First-principles data

gas-phase dissociative ionization e⁻ + NiF(iPr-amd) → NiF⁺ + iPr-amd + 2 e⁻, iPr-amd: N,N'-diisopropylacetamidinato | r2SCAN-D4//ωB97X-D3(BJ) (remark: not checked against measurements) | 0 K thermochemical threshold energy 13.27 eV
amorphous multicomponent oxide with In, Ga and Zn cations in a mole ratio of 1:1:2, Ga atom (bonded to 4 O; 3.17 Å from the defect) at an O vacancy (charge +2; the missing O was bonded to 1 In and 2 Ga; nearest metals Ga at 1.8 Å, In at 2.4 Å, Ga at 2.7 Å, Ga at 3.2 Å and In at 3.6 Å) | r²SCAN (remark: such values missed their lab check; a learned potential made the glass) | ⁷¹Ga quadrupolar coupling constant C_Q 19.6 MHz | asymmetry parameter of the nuclear quadrupole interaction 0.80
wet-etch step in which HF and H3O⁺ cleave the Si-O bond of Si(CF3)(OH)2-OSiH3, a cluster representing a low-κ film or a silane monolayer, in aqueous solution, associative mechanism, 3 additional explicit waters, preformed etchant complex at 1 mol/L | LC-ωPBE-D3(BJ)/SMD//B3LYP-D4 (remark: this method missed its lab check; the change with temperature is unreliable) | base-10 logarithm of the per-bond Eyring rate in s⁻¹ at 80 °C and a pre-associated etchant concentration of 1 mol L⁻¹ 4.7
Si3N4(0001) (β phase, OH coverage: 6.0 nm⁻², NH coverage: 6.0 nm⁻²), one impact of a neutral 50 eV Ar atom, along the surface normal, aiming point 0.1 Å from the uppermost Si atom, trajectory missing O 1.2 Å above the top by 0.96 Å and H 1.1 Å above the top by 1.84 Å, 0 K slab | r2SCAN+rVV10 on r2SCAN geometries (remark: not checked against measurements; one trajectory, not a mean) | net energy change of the relaxed slab plus any departed species at rest, relative to the pristine slab and the free projectile 4.31 eV
near-interfacial interstitial H in a stack of nitrided SiO2 on the polar faces of 4H-SiC, C-face 4H-SiC(000-1) with nitrided SiO2, in the amorphous SiO2 0.2 Å from interface 2, coordinated to 1 N at charge +1 and 1 C at charge -1 | r²SCAN (remark: one site in one model; includes a wider rearrangement of the stack; its rebonding leaves an atom further out short of a bond; the same calculation in HSE06 missed its lab check) | disproportionation energy U_eff for 2 D^q → D^(q+1) + D^(q−1), q = 0 0.14 eV
zircon-type hafnium silicate, Cu_i | r²SCAN | Q_Bader(Cu), q = +3 1.25 e | Q_Bader(Cu), q = +2 1.13 e | Q_Bader(Cu), q = +1 0.68 e | Q_Bader(Cu), q = -1 -0.08 e
amorphous ternary oxide containing indium and zinc in a mole ratio of 1 to 5, O atom (bonded to 4 Zn; 3.76 Å from the defect) at interstitial H (charge +1; as a hydroxyl; nearest metals Zn at 2.2 Å, Zn at 2.4 Å, Zn at 2.4 Å, Zn at 2.7 Å and In at 2.7 Å) | r²SCAN (remark: not checked against measurements; a learned potential made the glass; includes a lasting rearrangement of the glass; without the cell's charged background, about 0.2 eV higher per unit of positive charge; with the core hole its sign may differ) | initial-state O 1s core-level shift (CLS) from the mean O binding energy in the defect-free film 0.77 eV | O 1s binding energy shift in the initial-state approximation, relative to the same atom without the defect 0.35 eV
the gas-phase dissociative ionization e⁻ + Zr(NMe2)3(SMe) → Zr(NMe2)2(SMe)⁺ + NMe2 + 2 e⁻ | r2SCAN-D4//ωB97X-D3(BJ) (remark: not checked against measurements) | 0 K thermochemical threshold energy 9.10 eV
amorphous ternary oxide containing indium and gallium in a mole ratio of 1 to 5, O atom (bonded to 3 Ga; 3.60 Å from the defect) at an O vacancy holding two H (charge 0; as two H on metals; the missing O was bonded to 1 In and 2 Ga; nearest metals Ga at 2.0 Å, In at 2.0 Å, Ga at 2.4 Å, Ga at 3.0 Å and Ga at 3.2 Å) | r²SCAN (remark: not checked against measurements; a learned potential made the glass; with the core hole its sign may differ) | initial-state O 1s core-level shift (CLS) from the mean O binding energy in the defect-free film -0.10 eV | O 1s binding energy shift in the initial-state approximation, relative to the same atom without the defect -0.37 eV
ScAl in Pm-3m, dissolved Nb, rich limits set by the pure elements or spontaneous vacancies, ignoring other compounds | optB86b-vdW on r2SCAN geometries (remark: the same calculation in r2SCAN missed its lab check; this route is in doubt) | equilibrium activation energy for diffusion by the Sc vacancy mechanism, relative to its most stable site (Sc-rich limit) 4.40 eV | Sc-rich equilibrium activation enthalpy of diffusion via V_Al, with its most stable site as the zero of energy 3.28 eV | Al-rich equilibrium activation enthalpy of diffusion via V_Sc, with its most stable site as the zero of energy 1.70 eV | equilibrium activation energy for diffusion by the Al vacancy mechanism, relative to its most stable site (Al-rich limit) 4.39 eV
2H-tungsten diselenide in P6_3/mmc, (O_Se + V_Se) complex, 2H structure, cell fixed at measured values, net charge 0, local symmetry C_3v | PBEsol | mean O–W distance (defect O to 3 W neighbours) 2.047 angstrom
RP-phase Sr4Ti3O10 co-doped with 2 K at the Sr site and 2 Ta at the Ti site per 2 f.u., lowest-energy arrangement found, stress-free, space group C2, axes of the ideal Ruddlesden-Popper cell with a ≤ b | PBEsol (remark: not checked against measurements; the Ruddlesden-Popper cell can't hold tilts that may lower it) | unit-cell edge length a 3.903 angstrom | lattice parameter b 3.903 angstrom | lattice constant c 28.725 angstrom | cell volume divided by the number of formula units 218.77 Å³ | average bond angle at anions shared by neighboring octahedra 169.2 deg
amorphous form of In2O3, O atom (bonded to 4 In; to 3 In without the defect; 2.45 Å from the defect) at an O vacancy holding one H (charge -1; as H on metal; the missing O was bonded to 3 In; nearest metals In at 1.7 Å, In at 1.9 Å, In at 2.2 Å, In at 3.3 Å and In at 3.7 Å) | r²SCAN (remark: not checked against measurements; a learned potential made the glass; the structure isn't a minimum in HSE06; it may ionize in a larger cell; metals trap two of the electrons, and in HSE06 such forms are almost never as stable as charge +1; without the cell's charged background, about 0.2 eV higher per unit of positive charge; with the core hole its sign may differ) | initial-state O 1s core-level shift (CLS) from the mean O binding energy in the defect-free film -0.15 eV | O 1s binding energy shift in the initial-state approximation, relative to the same atom without the defect 0.37 eV
ordered Hf0.5Zr0.5O2 in Pc, (C_O + C_O) complex, polar orthorhombic phase, Hf and Zr in alternate (001) planes, charge -1, spin 1/2, on the O site with 2 Hf and 2 Zr at a mean 2.19 Å and the O site with 2 Hf and 2 Zr at a mean 2.19 Å, about C1 symmetry, nucleus: Hf with 6 O at 2.04 to 2.28 Å and 1 C at 2.48 Å, 3.55 Å from the atom with the most spin, mean of 2 alike | HSE06 (remark: hardly checked against measurements for such a metal; this charge is never the stable one; the orbital term is left out, and may be large; the isotropic part lacks core polarization) | isotropic component of the ¹⁷⁷Hf hyperfine tensor 79.0 MHz | axial part (A∥ − A_iso)/2 of the ¹⁷⁷Hf hyperfine tensor 5.51 MHz
InP (space group F-43m) doped with 6.1×10²⁰ cm⁻³ Hg occupying 3.12% of the In sublattice, without spin-orbit coupling, r2SCAN+rVV10 cell size and shape kept as before doping, periodically spaced neutral dopants | HSE06 on r2SCAN geometries (remark: not checked against measurements) | number of delocalised holes introduced per dopant 1 | computed E_C − E_V of the undoped host 1.393 eV
Co(CO)3(NO) on Co/Si-terminated CoSi(100) in the presence of preadsorbed N(CH3)2 (2.6 × 10¹⁴ cm⁻²), A = 1.17 nm² | rev-vdW-DF2 (remark: a pose with a barely broken bond is lower; an adsorbed state may be short-lived; it may split as it lands) | longest C-O bond length in the adsorbate 1.18 angstrom | r(Co–N) within the adsorbate 1.86 angstrom | r(N–O) within the adsorbate 1.42 angstrom
the gas-phase dissociative electron attachment e⁻ + LaEt3 → LaEt2⁻ (rearranged) + C2H5 | PBE0-D3(BJ)//ωB97X-D3(BJ) (remark: not checked against measurements) | 0 K thermochemical threshold energy 2.10 eV
aqueous oxidation of the Si-P bond of SiH2(OH)-PH2 (a cluster model of phosphorus-doped silicon) by H2SO5, nonconcerted oxidation, 3 additional explicit H₂O, 1 M preformed etchant complex | PBE0-D3(BJ)/SMD//B3LYP-D4 (remark: this method missed its lab check) | Gibbs free energy of the product complex relative to the separated reactants at 25 °C -407.3 kJ mol⁻¹
Ir(111), with a quarter layer of O in fcc hollows (2×2), N atom (bonded to 2 C and Si, and to Ir of the surface) of intact adsorbed SiH3(NMe2), coverage 0.98 per nm² | RPBE ΔSCF on r2SCAN+rVV10 geometries (remark: not checked against measurements; at best metastable, as a reacted form is lower) | core-level N 1s binding-energy shift (relative to N bonded to 2 C and Si in gaseous SiH3(NMe2), after adding the adsorbate-free surface's work function) 0.33 eV
substitutional rhenium on an molybdenum site in a-Mo2C, sample mean, one value per site | r²SCAN (remark: not checked against measurements; a learned potential made the glass) | substitution energy relative to bulk Re and bulk Mo 0.22 eV
BN in F-43m, Mg on B's site, net spin 2 μB at charge +1 and 1 μB at charge 0 | r²SCAN (remark: one charge would lose its carrier to a band; depends on the cell's size; this method missed its lab check) | (+/0) CTL above the VBM -0.09 eV | (+/0) CTL below the CBM 5.08 eV
LaF3(0001), ligand transfer F* + Zn(C2H5)2 → C2H5* + ZnF(C2H5), which hands C2H5 to a top La atom (originally bonded to 9 F), 1.33 nm² cell | transition-state theory on HSE06-D3(BJ)//r2SCAN+rVV10 (remark: r2SCAN+rVV10 missed its lab check on barriers; a lower path may exist; the barrier may be largely the molecule's release from another site; the products lie above the transition state) | log10 of the gas-surface reaction rate per open site in s⁻¹ at 1 Torr and 150 °C, gas phase as the initial state -10.9 | log10 of the gas-surface reaction rate per open site in s⁻¹ at 1 Torr and 250 °C, gas phase as the initial state -8.7 | log10 of the gas-surface reaction rate per open site in s⁻¹ at 1 Torr and 350 °C, gas phase as the initial state -7.2 | log10 of the first-order rate constant in s⁻¹ for reaction of the adsorbed reactant at 150 °C -7.7 | log10 of the first-order rate constant in s⁻¹ for reaction of the adsorbed reactant at 250 °C -3.8 | log10 of the first-order rate constant in s⁻¹ for reaction of the adsorbed reactant at 350 °C -1.2
amorphous multicomponent oxide with In, Ga and Zn cations in a mole ratio of 2:1:1, O atom (bonded to 1 In, 1 Ga and 2 Zn; 2.97 Å from the defect) at an O vacancy holding one H (charge -1; as H on metal; the missing O was bonded to 1 In, 1 Ga and 1 Zn; nearest metals Zn at 1.5 Å, Ga at 1.8 Å, In at 2.0 Å, Ga at 2.7 Å and Zn at 3.5 Å) | LAK on r2SCAN geometries (remark: such values missed their lab check; a learned potential made the glass; the structure isn't a minimum in HSE06; it may ionize in a larger cell; metals trap two of the electrons, and in HSE06 such forms are almost never as stable as charge +1) | ¹⁷O C_Q 2.41 MHz
the gas-phase protolysis Pt(CH3)2(CO)2 + N2H4 → Pt(NH2NH)(CH3)(CO)2 + CH4 | ωB97M-V//ωB97X-D3(BJ) (remark: this method missed its lab check on transition metals' reaction enthalpies) | enthalpy of reaction at 298 K -21.1 kJ mol⁻¹ | reaction Gibbs energy Δ_rG at 100 °C and 1 bar -10.9 kJ mol⁻¹ | reaction Gibbs energy Δ_rG at 200 °C and 1 bar -8.2 kJ mol⁻¹ | reaction Gibbs energy Δ_rG at 300 °C and 1 bar -5.5 kJ mol⁻¹ | reaction Gibbs energy Δ_rG at 400 °C and 1 bar -2.8 kJ mol⁻¹